DFT results

- Li<sub>2</sub>PdIn (F-43m), lattice parameters set to Li<sub>2</sub>PdAl values: LDA average DOS within approximately ±0.2 eV of the Fermi level 0.332 states/eV per atom, average v<sub>F</sub> 9.548 10⁵ m/s
- HfNbS<sub>4</sub>, 2D form: PBEsol average DOS within approximately ±0.2 eV of the Fermi level 0.373 states/eV per atom